r²SCAN+rVV10 run on NaCl-type MgO–BeO superlattice with (001) orientation, m = 5 and n = 1 cation layers, stress σ = 0, P21 (remark: not checked against measurements; functionals give different space groups) finished: effective number of nearest neighbors around Be = 2.9, largest deviation of Be from its ideal lattice site = 0.62 Å, largest deviation of O from its ideal lattice site = 0.31 Å
r²SCAN-D4//PBE0-D3(BJ) run on gas-phase reaction HfH(OMe)3 → Hf(OMe)3 + H (remark: not checked against measurements) finished: ΔH_diss(298 K) of the bond = 321.8 kJ mol⁻¹
r²SCAN+rVV10 run on 12-cation-layer free-standing (11-20) slab of hexagonal wurtzite AlN (P63mc), nothing adsorbed on either face (remark: not checked against measurements) finished: mean metal–ligand bond distance ⟨d⟩ in metal layer 1 numbered from the surface and averaged over the two faces = 1.807 Å, mean metal–ligand bond distance ⟨d⟩ in metal layer 2 numbered from the surface and averaged over the two faces = 1.883 Å, mean metal–ligand bond distance ⟨d⟩ in metal layer 3 numbered from the surface and averaged over the two faces = 1.893 Å, mean metal–ligand bond distance ⟨d⟩ in metal layer 4 numbered from the surface and averaged over the two faces = 1.887 Å, mean metal–ligand bond distance ⟨d⟩ in metal layer 5 numbered from the surface and averaged over the two faces = 1.888 Å, mean metal–ligand bond distance ⟨d⟩ in metal layer 6 numbered from the surface and averaged over the two faces = 1.888 Å
r²SCAN+rVV10 run on Pbcn ZrO2 (100) slab in vacuum (8 cation layers), indices based on a 5.0 × 5.6 × 5.2 Å unit cell, bare surfaces (remark: not checked against measurements; the Pbcn crystal isn't quite a minimum; it may have no barrier to the lower form; only metastable; the k-mesh can miss a band edge) finished: ionisation energy I (mean of top and bottom faces) = 7.28 eV, mean electron affinity of the two faces = 3.39 eV, calculated band-gap energy (counting any surface states) = 3.9 eV
rev-vdW-DF2 run on NH3 + I → NH2 + HI reaction with all species adsorbed on Mo(321) finished: N–H distance in the transition state, breaking bond = 2.17 Å, TS H···I distance (bond formation) = 1.70 Å, magnitude of the TS imaginary frequency with the slab atoms held fixed = 204 cm^-1, net Bader charge of the adsorbate at the transition state = -0.55 e, zero-point energy correction to the forward activation energy = -0.19 eV
B2GP-PLYP-D3(BJ)//ωB97X-D3(BJ) run on H⁻ formation from gaseous Ti(O)H2 by electron-induced ion-pair dissociation, leaving Ti(O)H⁺ (remark: not checked against measurements) finished: thermochemical threshold at 0 K = 9.64 eV
one-shot HSE06 on r²SCAN+rVV10 orbitals and geometries run on isolated slab with 6 metal-atom layers built from bulk P42/nmc Hf0.5Zr0.5O2 in the (001) orientation, hkl relative to a 3.6 Å × 3.6 Å × 5.2 Å cell, alternating Hf and Zr cation planes, each surface covered with 1 HCl per 26 Å² cell (remark: not checked against measurements; the film left that phase as it relaxed, and what it became depends on the search; sensitive to the arrangement of H; the k-mesh can miss a band edge) finished: ionisation energy I (mean of top and bottom faces) = 8.59 eV, mean electron affinity of the two faces = 3.50 eV, calculated band-gap energy (counting any surface states) = 5.1 eV
ωB97X-D3(BJ) run on transition state of the gas-phase protolysis Rh(Me-amd)(CO)2 + CH3OH → Rh(CH3O)(CO)2 + HMe-amd, singlet path; HMe-amd: N,N'-dimethylacetamidine, Me-amd: N,N'-dimethylacetamidinate finished: bond-forming H···N distance = 1.78 Å, MBO(H···N) for the bond being formed = 0.06
PBE0-D3(BJ)//ωB97X-D3(BJ) run on gas-phase dissociative electron attachment e⁻ + Ge(vinyl)2 → Ge(vinyl) + C2H3⁻ (remark: not checked against measurements) finished: thermochemical threshold at 0 K = 2.63 eV
r²SCAN ΔSCF on r²SCAN+rVV10 geometries run on Cu(111) (clean surface), O atom (bonded to S) of intact adsorbed MeSO3H, surface coverage 1.14 nm⁻² (remark: its lab check passed, but had no case like this) finished: O 1s binding energy (referenced to the Fermi level, calibrated to one measured line) = 532.27 eV
rev-vdW-DF2//r²SCAN+rVV10 run on bare ZrN(100), etch step HF(g) → F (on 1 Zr) + H (on 1 N) (HF splitting its H-F bond, starting over Zr and N), 1.36 nm² cell (remark: not checked against measurements; its electronic state is in doubt) finished: energy change from the separated reactants to the product = -1.52 eV
rev-vdW-DF2//r²SCAN+rVV10 run on a-Si3N4 surface bearing 4.3 NH2 groups and 4.3 NH groups per nm², GeCl4 adsorbed, 1.16 nm² supercell (remark: not checked against measurements; includes a surface proton's move; one patch of a glass that a learned potential made; the slab has a lower form) finished: non-dissociative adsorption energy (negative if bound) = -1.04 eV
HSE06 run on zincite (ZnO), silicon-on-oxygen substitution (SiO) (remark: a further charge may be stable) finished: highest stable charge state = 4 e, lowest stable charge state = 0.00 e
HSE06 on r²SCAN geometries run on reduced-density amorphous InGaZnO4 (ρ = 5.53 g cm⁻³), Ga atom (neighbours O at 1.81, 1.84, 1.89 and 1.91 Å; nearest metal Ga at 3.01 Å; 6.8 Å from the defect) at an O vacancy holding one H (charge 0; as H on metal; the missing O was bonded to 1 In and 2 Ga; nearest metals Ga at 1.6 Å, In at 2.1 Å, Ga at 2.4 Å, In at 3.5 Å and Zn at 3.5 Å) (remark: a learned potential made the glass; this form is never the stable one in HSE06) finished: s-channel spin population in the atom's projector augmented-wave sphere = 0.002 electrons, p-orbital spin population in the atom's PAW sphere = 0.003 electrons, spin-up minus spin-down d occupation in the atom's PAW sphere = 0.002 electrons
ωB97M-V/SMD//B3LYP-D4 run on the third transition state in the aqueous cleavage of the Si-O bond of SiF3-OSi(OSiH3)3 (a cluster model of SiO2) by F⁻, 3 further explicit waters, etchant at 1 mol/L, associative path; at this point: 3 H transfers finished: Si-O Wiberg bond order (bond to the leaving group) = 0.46, intrinsic atomic orbital partial charge on the central silicon atom = 1.96 e, IAO-derived partial atomic charge on the O being displaced = -0.98 e
PBEsol on HSE06 geometries run on quartz (SiO2) (P3_221, No. 154), defect pair of a germanium-on-silicon substitution and a germanium-on-silicon substitution (GeSi–GeSi), charge -1, spin 1/2, about C1 symmetry, nucleus: O with 1 Si at 1.58 Å and 1 Ge at 1.80 Å, 1.8 Å from the atom with the most spin (remark: this charge is never the stable one) finished: isotropic hyperfine interaction with the oxygen-17 nucleus = -56.3 MHz, ¹⁷O anisotropic hfi parameter (A∥ − a)/2 = -3.17 MHz, oxygen-17 quadrupole coupling constant (QCC) = -5.85 MHz, spin density integrated over the atom's Voronoi cell = 0.025 electrons
ωB97M-V//ωB97X-D3(BJ) run on the gas-phase dissociative electron attachment e⁻ + SnMe2(OH)2 → SnMe2(OH)⁻ + OH (remark: not checked against measurements) finished: thermochemical threshold at 0 K = 2.18 eV
r²SCAN + Boltzmann transport with a constant mean free path run on Zr5Pb3Sn (P63/mcm), r2SCAN structure (remark: this method missed its lab check; the bands' parts of the mean Hall coefficient nearly cancel, so unequal scattering could change even its sign; so anisotropic that a polycrystal's value can lie far from the mean) finished: 295 K ordinary Hall coeff. (low field, B along a, − for electrons, + for holes) = -0.237 ×10⁻¹⁰ m³/C, ordinary weak-field Hall coefficient at 295 K with the field along the c axis (negative for electron-like carriers) = 7.95 ×10⁻¹⁰ m³/C, direction-averaged initial slope dρ_H/dB of the ordinary Hall resistivity at 295 K (negative if electron-like) = 2.49 ×10⁻¹⁰ m³/C
r²SCAN+rVV10 run on Mg-Si co-doped wurtzite AlN with 16.7% Mg and 16.7% Si on the cation sites, (0001) film, εxx = εyy = -2%, single SQS cell (Al32Mg8Si8N48), single ferroelectric domain (remark: not checked against measurements) finished: piezoelectric coefficient e33 = 1.09 C/m², piezoelectric coefficient e31 = -0.70 C/m², piezoelectric coefficient e15 = -0.46 C/m², thin-film piezoelectric stress constant e31,f (clamped) = -0.99 C/m²
RPBE//rev-vdW-DF2 run on PdF4 (Fdd2) (remark: not checked against measurements; counts from a falsely ferromagnetic state of an element) finished: formation energy = -1.1 eV atom⁻¹
r²SCAN+rVV10 run on hydroxylated monoclinic HfO2(-111) with terminal and bridging OH densities of 2.3 and 2.3 nm⁻² respectively, band of the bend of OH bonded to Hf (mixed with the torsion of OH bonded to Hf; 2 modes per cell) at the reacting site before the step Mo(CO)6 → Mo(CO)5* + CO, cell area 1.3 nm² (remark: such values missed their lab check in r2SCAN+rVV10; less sure, as it couples to atoms that were held) finished: lowest harmonic frequency in the band = 688 cm^-1, highest harmonic frequency in the band = 712 cm^-1
r²SCAN + a Boltzmann size-effect model run on S-Al2CuMg, monocrystalline with (101) top facet, current flow along [10-1], zero surface specularity (remark: not checked against measurements; its bulk resistivity comes from a calculation that missed its lab check) finished: thin-film resistivity at 295 K and 5 nm thickness = 19.1 μΩ cm, thin-film resistivity at 295 K and 10 nm thickness = 12.4 μΩ cm, thin-film resistivity at 295 K and 20 nm thickness = 8.76 μΩ cm
harmonic transition-state theory on rev-vdW-DF2 run on reaction Al(EtCp)I2* → Al(EtCp)I* + I* on Al/Co-terminated CoAl(110) (remark: this method missed its lab check on barriers; the barrier may be far too high, as the path may not begin at the reactant's lowest pose) finished: log10 of the reverse reaction rate per site in s⁻¹ at unit coverages and 300 °C = 6.3, log10 of the reaction probability per incident gas molecule at 300 °C = 0.0
r²SCAN+rVV10 run on NiF2 (110), reaction NiCl* + F* + SiCl4(g) → NiCl2* + SiFCl3(g) at a top Ni atom (originally bonded to 5 F), 1.20 nm² surface cell (remark: not checked against measurements; a state may be metastable) finished: ΔE_rxn for the ligand-uptake step = -0.60 eV
RPBE run on fcc Ir (Fm-3m, No. 225), defect pair of the vacancy and substitutional gallium (VIr–GaIr), in the lowest-energy configuration along its migration path (remark: the same calculation in PBEsol missed its lab check) finished: trace of the relaxation volume tensor = -4.8 Å^3
transition-state theory on HSE06-D3(BJ)//r²SCAN+rVV10 run on amorphous TiO2 film surface with an areal OH density of 4.1/nm², bis(ethylcyclopentadienyl)ruthenium adsorbed on a full inhibitor layer of 3-hexyne (bound by hexyne + H* → C6H11*; 2.7 per nm²), in-plane cell area 1.46 nm², pressure of the gas 10 Pa (remark: not checked against measurements; one patch of a glass that a learned potential made; with estimated vibrations) finished: log10(equilibrium coverage) of the molecularly adsorbed species at 250 °C, as a fraction of sites and with reactions neglected = -8.4
r²SCAN on r²SCAN+rVV10 geometries run on 2H-WS2 (space group P63/mmc) with As replacing 1.56% of the S atoms (5.7×10²⁰ cm⁻³), layered bulk, ordered array of neutral dopants, undoped r2SCAN+rVV10 cell (remark: not checked against measurements) finished: SOC correction to EV − EF in a rigid-band model of the pristine host at equal hole density = -0.001 eV
RPBE on r²SCAN geometries run on Ti-site In in amorphous Ti42C17N41, mean value over the sites sampled (remark: not checked against measurements; a learned potential made the glass; some hops differ from the host atom's; some hops end in hardly any well; sites were chosen for an easy hop of the host's atom) finished: vacancy-assisted diffusion activation energy measured from the Ti self-diffusion value (difference of migration barriers, less the binding to the vacancy) = -1.57 eV
LDA run on barium-doped tetragonal HfO2 (space group P42/nmc) with Ba on 3.12% of its cation sites and compensating vacancies on 1.56% of its O sites, in-plane lattice fixed to the polar phase's (001) plane at +1% biaxial strain, most stable orientation of this phase, one Hf31BaO63 special quasirandom structure (remark: not checked against measurements; the tetragonal cell is distorted, and is tetragonal only on average) finished: ⟨ε∞⟩ = 5.12
r²SCAN on HSE06 geometries run on β-Ga2O3 (C2/m), Ni on Ga's site, charge -1, spin 1, on the Ga site with 6 O at a mean 2.00 Å, about Cs symmetry, nucleus: Ga with 6 O at 1.90 to 2.12 Å, 3.02 Å from the atom with the most spin, mean of 2 alike finished: e²qQ/h for ⁶⁹Ga = -7.49 MHz, spin density integrated over the atom's Voronoi cell = 0.000 electrons
PBEsol run on single Cu adatom on Si-substituted Ru(0001) (Si in 1/4 of the top layer) (remark: not checked against measurements; the added element's arrangement is assumed) finished: Ea for hopping along the fast-diffusion direction = 0.197 eV
LDA on r²SCAN+rVV10 geometries run on Si replacing Al at the 180° (21-30) DW in wurtzite-phase AlN, IDB*, 1 kink/2½ cells, kinks shift with the DW step, ε_biaxial = +2% ⊥ polar axis, q = +1, 1 defect/82 Å² of DW (remark: not checked against measurements) finished: intrinsic domain-wall motion barrier (no defect) for the same wall area = 0.779 eV